Calculated properties

a-In–Ga–Zn–O with cation ratio In:Ga:Zn = 2:3:1, O atom (of those within 4 Å) whose 1s level changes most at an O vacancy (charge +2) by r²SCAN with half a core hole (remark: such values missed their lab check; a learned potential made the glass; some sites include a lasting rearrangement of the glass) → average shift in the center of gravity of the O K-edge absorption relative to the same atom without the defect (7 sites with 1 In and 2 Ga nearest neighbors) -0.05 eV, average defect-induced shift in the spectral centroid of the O K edge, same atom with and without the defect, for the 4 absorbing sites bonded to 1 In, 2 Ga and 1 Zn -0.28 eV
InGaZnO<sub>4</sub> (amorphous, quench rate = 3 K/ps), hydroxyl's O at interstitial H (charge +1) by r²SCAN with a full core hole (remark: such values missed their lab check; a learned potential made the glass; some sites include a lasting rearrangement of the glass) → 33-site average of the O K-edge NEXAFS centroid shift with respect to the same atom in the defect-free cell 0.94 eV, ΔE<sub>centroid</sub> (O K-edge XAS, same atom with defect minus without, min over 33 sites) 0.45 eV, maximum signed shift among 33 sites of the O K-edge NEXAFS centroid from that of the same atom in the defect-free cell 1.32 eV, standard deviation (1σ) of the O K-edge absorption centroid shift over 33 sites 0.24 eV, shift of the O K-edge absorption centroid relative to the same atom without the defect, mean over the 3 sites bonded to 2 In 0.99 eV, average shift in the center of gravity of the O K-edge absorption relative to the same atom without the defect (5 sites with 2 In and 1 Zn nearest neighbors) 0.83 eV
amorphous Ga2O3, hydroxyl's O at interstitial H (charge +1) by r²SCAN with a full core hole (remark: such values missed their lab check; a learned potential made the glass; some sites include a lasting rearrangement of the glass) → 31-site average of the O K-edge NEXAFS centroid shift with respect to the same atom in the defect-free cell 0.86 eV, ΔE<sub>centroid</sub> (O K-edge XAS, same atom with defect minus without, min over 31 sites) 0.26 eV, maximum signed shift among 31 sites of the O K-edge NEXAFS centroid from that of the same atom in the defect-free cell 1.26 eV, standard deviation (1σ) of the O K-edge absorption centroid shift over 31 sites 0.27 eV, shift of the O K-edge absorption centroid relative to the same atom without the defect, mean over the 26 sites bonded to 2 Ga 0.91 eV, shift of the O K-edge absorption centroid relative to the same atom without the defect, mean over the 5 sites bonded to 3 Ga 0.63 eV